With r2SCAN+rVV10, we obtain for a surface Zr atom (bonded to 6 O, and to Si of the adsorbate; 1.1 Å below the adsorbate-free surface's top heavy atom) beside the adsorbed product of the step SiCl3* → SiCl2* + Cl* (earlier: Si2Cl6 dissociates at its bond to SiCl3; SiCl3 = trichlorosilyl) on bare monoclinic ZrO2(-111) (coverage 0.75 per nm²) (remark: the product may have lower forms) a d_min(Zr–O) of 2.10 Å, a longest Zr-O bond distance of 2.27 Å and a Zr(surface)-Si(adsorbate) bond distance of 2.88 Å.